{"formula": "Mg2InNpO6", "sg": "R3", "xc": "DFT (r2SCAN)", "volume per atom [Å3/atom]": 12.1}